Calculated properties

Within r2SCAN+rVV10, NaLi₂Co₄Ga₅ (P4/nmm) is found to have a bulk modulus of 30 GPa. Within r2SCAN, CsBaI3 (Pnma) is found to have a bulk modulus of 11 GPa. Within r2SCAN, CaHg₃O₂ (C2/m) is found to have a bulk modulus of 49 GPa. Within r2SCAN, CdZn₃In₂Al₂As₄S₄ (Cmm2) is found to have a bulk modulus of 66 GPa.